Simulation summary

Ga₃AlO₆ in P-1; DFT-r2SCAN; percent a-axis strain at 1% volumetric strain 0.31; relative change in lattice constant b (%) for a volume expansion of 1% 0.41; Δc/c_0 in percent at a ΔV/V_0 of 1% 0.28
Nb₃VS₆ in P6₃22; DFT-r2SCAN; percent a-axis strain at 1% volumetric strain 0.28; Δc/c_0 in percent at a ΔV/V_0 of 1% 0.43
Mn2SiSe4 in Pnma; DFT-r2SCAN; percent a-axis strain at 1% volumetric strain 0.38; relative change in lattice constant b (%) for a volume expansion of 1% 0.40; Δc/c_0 in percent at a ΔV/V_0 of 1% 0.22
La₆IrO₁₂ in R-3; DFT-r2SCAN; percent a-axis strain at 1% volumetric strain 0.33; Δc/c_0 in percent at a ΔV/V_0 of 1% 0.35
Ba2Ga2O5 in Imma; DFT-r2SCAN; percent a-axis strain at 1% volumetric strain 0.30; relative change in lattice constant b (%) for a volume expansion of 1% 0.40; Δc/c_0 in percent at a ΔV/V_0 of 1% 0.29
ilmenite NiTiO₃; r2SCAN+U; percent a-axis strain at 1% volumetric strain 0.27; Δc/c_0 in percent at a ΔV/V_0 of 1% 0.45
Sc3S4 in C2/m; DFT-r2SCAN; percent a-axis strain at 1% volumetric strain 0.38; relative change in lattice constant b (%) for a volume expansion of 1% 0.27; Δc/c_0 in percent at a ΔV/V_0 of 1% 0.38
Ba₃Te₂O₉ in P6₃/mmc; DFT-r2SCAN; percent a-axis strain at 1% volumetric strain 0.29; Δc/c_0 in percent at a ΔV/V_0 of 1% 0.42